Calculated properties

The reaction HfCl4 → HfCl3* + Cl* at a full inhibitor layer of thiophene (bound by thiophene → C4H4S*; 2.5 per nm²) on bare Ru(0001) (1.57 nm² cell) was studied in rev-vdW-DF2//r2SCAN+rVV10 (remark: not checked against measurements; an unconfirmed saddle), where its ΔE‡ relative to the separated reactants equals -0.68 eV, its activation barrier from the adsorbed state equals 0.15 eV and its ΔE$_{TS}$ = E$_{TS}$(with inhibitor) − E$_{TS}$(without inhibitor), best site on each surface equals 1.65 eV.
Within HISS + transition-state theory with r2SCAN prefactors, hydrogen interstitial (H_i) in amorphous In-Zn oxide with In:Zn = 1:1 (S5 (162-atom structural model)) (remark: a learned potential made the glass; the activation energy is too high, to judge by measurements) is found to have a defect diffusivity at 100 °C in charge state +1, as log10(D in cm²/s) of -18.4, a defect diffusivity at 200 °C in charge state +1, as log10(D in cm²/s) of -14.7, a defect diffusivity at 300 °C in charge state +1, as log10(D in cm²/s) of -12.3 and a defect diffusivity at 400 °C in charge state +1, as log10(D in cm²/s) of -10.6.
Within r2SCAN-D4/SMD//B3LYP-D4, Ge–O bond cleavage in GeCl(OH)$_{2}$-OGeH$_{3}$ (a cluster model of GeO$_{2}$) by F⁻ in aqueous solution (plus 3 explicit H2O, etchant conc. 1 M, proceeding associatively on a path other than the lowest found) (remark: this method missed its lab check) is found to have a Gibbs free energy barrier at 25 °C (largest rise from the reactants or any preceding minimum) of 69.6 kJ mol⁻¹.
tungsten silicide in No. 139 (C11b type) was studied in r²SCAN, where its Bader charge of W (on the site beside 10 Si) equals 0.07 e and its Bader charge of Si (on the site beside 5 Si and 5 W) equals -0.04 e.